- C15H15NO6S (P-1): r2SCAN+rVV10 shifted to the HSE06 gap optical absorption edge at 1 μm⁻¹ (direct transitions only) 3.46 eV, calculated energy difference ΔE (absorption onset minus band gap) 0.05 eV, optical absorption edge at 10 μm⁻¹ (direct transitions only) 3.52 eV, optical absorption coefficient for vertical transitions at a wavelength of 589 nm 0.00 per μm, ideal PCE at 0.5 μm absorber thickness (direct transitions only) 1.4 %
- CaBiVO<sub>5</sub> (#2): r2SCAN shifted to the HSE06 gap optical absorption edge at 1 μm⁻¹ (direct transitions only) 4.12 eV, calculated energy difference ΔE (absorption onset minus band gap) 0.10 eV, optical absorption edge at 10 μm⁻¹ (direct transitions only) 4.38 eV, optical absorption coefficient for vertical transitions at a wavelength of 589 nm 0.00 per μm, ideal PCE at 0.5 μm absorber thickness (direct transitions only) 0.0 %
- CsHgSbCl<sub>6</sub> (#149): r2SCAN+rVV10 shifted to the HSE06 gap optical absorption edge at 1 μm⁻¹ (direct transitions only) 3.71 eV, calculated energy difference ΔE (absorption onset minus band gap) 0.23 eV, optical absorption edge at 10 μm⁻¹ (direct transitions only) 4.58 eV, optical absorption coefficient for vertical transitions at a wavelength of 589 nm 0.00 per μm, ideal PCE at 0.5 μm absorber thickness (direct transitions only) 0.3 %
- RbLiPuO<sub>3</sub> (#11): r2SCAN shifted to the HSE06 gap optical absorption edge at 1 μm⁻¹ (direct transitions only) 2.88 eV, calculated energy difference ΔE (absorption onset minus band gap) 0.21 eV, optical absorption edge at 10 μm⁻¹ (direct transitions only) 3.40 eV, optical absorption coefficient for vertical transitions at a wavelength of 589 nm 0.00 per μm, ideal PCE at 0.5 μm absorber thickness (direct transitions only) 5.5 %
- SrYbF5 (C2/c): r2SCAN shifted to the HSE06 gap optical absorption edge at 1 μm⁻¹ (direct transitions only) 6.61 eV, calculated energy difference ΔE (absorption onset minus band gap) 0.03 eV, optical absorption edge at 10 μm⁻¹ (direct transitions only) 13.61 eV, optical absorption coefficient for vertical transitions at a wavelength of 589 nm 0.00 per μm, ideal PCE at 0.5 μm absorber thickness (direct transitions only) 0.0 %
- RbTlCO<sub>3</sub> (#12): r2SCAN shifted to the HSE06 gap optical absorption edge at 1 μm⁻¹ (direct transitions only) 3.86 eV, calculated energy difference ΔE (absorption onset minus band gap) 0.04 eV, optical absorption edge at 10 μm⁻¹ (direct transitions only) 4.83 eV, optical absorption coefficient for vertical transitions at a wavelength of 589 nm 0.00 per μm, ideal PCE at 0.5 μm absorber thickness (direct transitions only) 0.1 %
- Na<sub>8</sub>AmSi<sub>6</sub>O<sub>18</sub> (#166): r2SCAN shifted to the HSE06 gap optical absorption edge at 1 μm⁻¹ (direct transitions only) 3.81 eV, calculated energy difference ΔE (absorption onset minus band gap) 0.94 eV, optical absorption edge at 10 μm⁻¹ (direct transitions only) 5.99 eV, optical absorption coefficient for vertical transitions at a wavelength of 589 nm 0.00 per μm, ideal PCE at 0.5 μm absorber thickness (direct transitions only) 0.8 %
- ordered MgI<sub>0.5</sub>Cl<sub>1.5</sub> (#164): r2SCAN+rVV10 shifted to the HSE06 gap optical absorption edge at 1 μm⁻¹ (direct transitions only) 5.85 eV, calculated energy difference ΔE (absorption onset minus band gap) 0.09 eV, optical absorption edge at 10 μm⁻¹ (direct transitions only) 6.48 eV, optical absorption coefficient for vertical transitions at a wavelength of 589 nm 0.00 per μm, ideal PCE at 0.5 μm absorber thickness (direct transitions only) 0.0 %
- K<sub>3</sub>HCl<sub>2</sub> (#164): r2SCAN+rVV10 shifted to the HSE06 gap optical absorption edge at 1 μm⁻¹ (direct transitions only) 5.42 eV, calculated energy difference ΔE (absorption onset minus band gap) 0.61 eV, optical absorption edge at 10 μm⁻¹ (direct transitions only) 5.47 eV, optical absorption coefficient for vertical transitions at a wavelength of 589 nm 0.00 per μm, ideal PCE at 0.5 μm absorber thickness (direct transitions only) 0.0 %
- Cs2Ti5O11 (C2/m): r2SCAN shifted to the HSE06 gap optical absorption edge at 1 μm⁻¹ (direct transitions only) 4.70 eV, calculated energy difference ΔE (absorption onset minus band gap) 0.05 eV, optical absorption edge at 10 μm⁻¹ (direct transitions only) 5.18 eV, optical absorption coefficient for vertical transitions at a wavelength of 589 nm 0.00 per μm, ideal PCE at 0.5 μm absorber thickness (direct transitions only) 0.0 %
- Cs<sub>3</sub>LaSm<sub>2</sub>S<sub>6</sub> (#12): r2SCAN+rVV10 shifted to the HSE06 gap (remark: 4f levels left out) optical absorption edge at 1 μm⁻¹ (direct transitions only) 3.46 eV, calculated energy difference ΔE (absorption onset minus band gap) 0.35 eV, optical absorption edge at 10 μm⁻¹ (direct transitions only) 3.64 eV, optical absorption coefficient for vertical transitions at a wavelength of 589 nm 0.00 per μm, ideal PCE at 0.5 μm absorber thickness (direct transitions only) 1.3 %
- SrGa<sub>2</sub>Si<sub>2</sub>O<sub>8</sub> (#15): r2SCAN shifted to the HSE06 gap optical absorption edge at 1 μm⁻¹ (direct transitions only) 6.57 eV, calculated energy difference ΔE (absorption onset minus band gap) 0.71 eV, optical absorption edge at 10 μm⁻¹ (direct transitions only) 7.20 eV, optical absorption coefficient for vertical transitions at a wavelength of 589 nm 0.00 per μm, ideal PCE at 0.5 μm absorber thickness (direct transitions only) 0.0 %